First-principles data

With PBE, averaged at 300 K, we obtain for tetragonal BaCu₂S₂ (#139) an average effective mass of holes of 1.744 m_e.
With r²SCAN with independent particles and HSE06's gap, at 589 nm, we obtain for tetragonal SnTaNF₄ (#75) a double refraction at 589 nm (if that is longer than the direct-gap wavelength) of 0.441 and a sub-direct-gap refractive index n(589 nm) of 1.96.
With DFT (r2SCAN), we obtain for tetragonal TaAl₂Si (#139) an average volume per atom of 15.1 Å³/atom.
With DFT (r2SCAN), we obtain for monoclinic Sr₂BiNbO₆ (#14) a high-frequency dielectric constant ε∞ (r2SCAN) of 5.39.
With optB86b-vdW, we obtain for Pd2TeSe (R3m) a calculated density of 8.29 g/cc, an energy relative to competing phases of 83 meV atom⁻¹ and a Fermi-level density of states of 0.56 per eV per atom.
Calculations on tetragonal BaTl₂Se (#123) with r²SCAN+rVV10 yield an average volume per atom of 33.4 Å³/atom.
Calculations on tetragonal Cu₃BeP₂ (#115) with isotropic Eliashberg theory in r²SCAN yield a r2SCAN superconducting transition temperature from isotropic Eliashberg theory of 0.4 K.
With r²SCAN+rVV10, we obtain for tetragonal BaSnTeS (#99) a calculated Kane energy at the minimum direct band gap of 1.91 eV.
Calculations on orthorhombic W₂BeB₂ (#71) with r²SCAN, from the optical spectrum yield a conduction-electron plasma energy of 6.04 eV.
Calculations on SrMg2N2 (P-3m1) with r²SCAN, averaged at 300 K yield an average effective mass of holes of 1.29 m_e.
Calculations on tetragonal Ir₃Pd₃Pt₄H₂ (#115) with DFT (r2SCAN) yield a solar absorptivity of a planar surface of 20 %, a −ε′/ε″ (633 nm) of 1.05, an optical reflectivity at a wavelength of 633 nm of 77 %, a visible light transmittance of a film 10 nm thick of 18 %, a polarised reflectance contrast ΔR at 633 nm of 4 points and an avg. imaginary dielectric constant from band-to-band transitions (800–2500 nm) of 82.6.
Calculations on tetragonal KTeSe (#122) (temperature: 200) with Boltzmann equation in r²SCAN+rVV10 yield a directionally averaged lattice thermal conductivity κL at 200 K from the r2SCAN phonon BTE of 0.44 W/(m K), a κ_lat along the lowest-conductivity axis (T = 200 K, BTE, r²SCAN) of 0.35 W/(m K), a highest-to-lowest directional ratio of lattice thermal conductivity κl at 200 K obtained by solving the BTE with r2SCAN force constants of 1.36, a ⟨Γ/ω⟩ (phonon BTE, r2SCAN, 200 K) of 3.4 % and a wave-like tunneling fraction of the lattice thermal conductivity at 200 K from the Boltzmann transport equation with r2SCAN of 31 %.